DFT results

Hf3Se2 (I4/mmm); HSE06+D3(BJ); elastic constant C33 104.8 GPa; elastic constant C44 70.29 GPa; Poisson's ratio (Hill average) 0.200
LuCuGe (P63mc); DFT (PBEsol); elastic constant C33 148.1 GPa; elastic constant C44 85.02 GPa; Poisson's ratio (Hill average) 0.229; longitudinal speed of sound in a polycrystal 4.491 km/s; transverse speed of sound in a polycrystal 2.662 km/s; elastic Debye temperature 340.0 K